DFT results

a-SiO2 (4.1 OH/nm²), reaction MoF6 → MoF5* + F* at a full inhibitor layer of trimethoxy(propyl)silane (bound by Si(nPr)(OMe)3 + H* → SiC5H13O2* + CH4O; 2.8 per nm²), less one molecule per cell,, 1.45 nm² supercell, gas pressure 10 Pa by transition-state theory on optB88-vdW//r2SCAN+rVV10 (remark: not checked against measurements; a product has no bond to the surface, and might desorb; an unconfirmed saddle; one patch of a glass that a learned potential made; the slab has a lower form; with estimated vibrations) => log10 of the reverse rate constant in s⁻¹ (400 °C) 1.2
N2H4* → 2 NH2* on NH-precovered Ir(111) (7.8 NH/nm²), slab cell with a surface area of 1.03 nm² by harmonic transition-state theory on r2SCAN+rVV10//rev-vdW-DF2 (remark: the same calculation in rev-vdW-DF2 missed its lab check on clean surfaces' barriers; the barrier may be too high, as the path starts above the reactants' lowest state; the layer rearranges into a higher form than its reference, and a lower one may exist) => log10 of the backward rate constant in s⁻¹ (300 °C, per site at unit coverages) -0.5
(100) surface of Si0.5Ge0.5 with each dimer capped by OH at silicon and H at germanium, the groups alternating sides along the row, O atom (in C5H8O2; bonded to C, and to Si of the surface; accepting an H bond from O) of reacted acetylacetone (enol) (inserted into a surface Ge-Si bond), at a coverage of 0.82/nm² by HSE06 ΔSCF on r2SCAN+rVV10 geometries (remark: not checked against measurements; one random arrangement of the alloy; other products may be lower) => core-level O 1s binding-energy shift (relative to O bonded to C in gaseous Hacac) -0.96 eV
Si4O5N2 with an amorphous structure, one NH3 molecule, at one cell's limiting aperture, a ring window of 7 Si, 3 N and 4 O atoms, centered 2.03 Å from the closest atom of the undeformed glass, nearest contact H–O 1.94 Å by r2SCAN+rVV10 (remark: a learned potential made the glass; a lower path may be missing) => length of the hop over the barrier 1.3 Å, largest net move of an atom of the glass in the hop over the barrier 0.8 Å, barrier of that single hop from its shallower side (at coarser settings) 0.61 eV, barrier of that single hop from its deeper side (at coarser settings) 1.15 eV
hydroxylated bixbyite In2O3(111), with 3.4 bridging OH per nm², reaction O-H* + O-GaMe2* → (O)2GaMe* + CH4 (later ligand exchange; following O-H* + GaMe3 → O-GaMe2* + CH4; the grafted Ga is bonded to one O and one OH of the surface), 1.78 nm² cell by r2SCAN+rVV10 (remark: not checked against measurements; may be largely strain) => reaction energy (to the separated products) 1.13 eV, reaction energy (to the adsorbed products, before desorption) 0.90 eV, desorption energy of the gaseous product 0.23 eV
the aqueous cleavage of the Si-Si bond of Si(OH)3-SiH3 (a cluster model of silicon) by HF with H3O⁺, 3 further explicit waters, etchant at 1 mol/L, its parts already together, associative path by ωB97M-V/C-PCM//B3LYP-D4 (remark: this method missed its lab check) => Gibbs energy barrier at 25 °C (largest rise from the reactants or any minimum reached first) 119.4 kJ/mol, log10 of the Eyring rate per bond in s⁻¹ (25 °C, 1 mol/L of preassociated etchant) -8.1
SiHI3_ads → SiHI2_ads + I_ads on silicon-terminated NiSi2(111) by optB88-vdW//rev-vdW-DF2 (remark: the same calculation in rev-vdW-DF2 missed its lab check; the saddle is mainly another motion than the bond's breaking) => activation barrier from the adsorbed reactant 0.29 eV, energy of the transition state relative to the gas-phase reactant -0.54 eV
InGaZnO4 (amorphous, low density, 4.75 g/cm³), O atom (neighbours Zn at 1.84 Å (which has 4 O), In at 2.04 Å (5 O), In at 2.05 Å (5 O)), quenched sample no. 1, free of defects, convolved with a 1 eV broadening function, energies calibrated on the observed peak of ZnO by r2SCAN with half a core hole (remark: not checked against measurements; a learned potential made the glass) => peak cross-section of the O K-edge absorption (1st of 3 peaks) 0.86 Mb, peak cross-section of the O K-edge absorption (2nd of 3 peaks) 0.73 Mb, peak cross-section of the O K-edge absorption (3rd of 3 peaks) 0.54 Mb